Simulation summary

Crystal	Symmetry	System	Theory	Result
SrZnAsF	P4/nmm	(100) surface, 4.1 Å film	HSE06 hybrid DFT	ionisation energy 4.55 eV
Au₂Ag₃	C2/m, monoclinic	V_{Au}[0], cell size N_atoms = 30	HSEsol	electronic density of states near the Fermi level (within about 0.4 eV) 0.217 states/eV per atom
NiBi₄	P4/nbm, tetragonal	(100) facet, d_slab = 9.7 Å	SG4	electronic density of states near the Fermi level (within about 0.2 eV) 0.566 states/eV per atom
Fe₂Ir	C2/m, monoclinic	(100) facet, d_slab = 16.7 Å	HISS	work function 4.12 eV
MgYPd₄Sn₂	R-3m, rhombohedral	-	MACE-MPA-0 (machine-learned potential)	elastic constant C44 25.37 GPa; polycrystalline Poisson's ratio ν (Hill average) 0.368; longitudinal wave velocity of the polycrystalline aggregate 3.963 km/s; polycrystalline transverse sound velocity 1.810 km/s; elastic Debye temperature θD 230.0 K
CoSBr	C2/m, monoclinic	-	PBEsol+DMFT	calculated energy gap 0.46 eV
SrLaCoH₆	F-43m, cubic	V_{La}[0], cell size N_atoms = 36	r²SCAN-L	electronic density of states near the Fermi level (within about 0.4 eV) 0.211 states/eV per atom; spin polarization near EF 42.45 %; maximum spin magnetic moment on a single atom 0.772 μB
TiPd₄	I4/m, tetragonal	-	PET-MAD-S 1.6 (machine-learned potential)	elastic constant C44 84.63 GPa; polycrystalline Poisson's ratio ν (Hill average) 0.341; longitudinal wave velocity of the polycrystalline aggregate 4.750 km/s; polycrystalline transverse sound velocity 2.336 km/s; elastic Debye temperature θD 316.7 K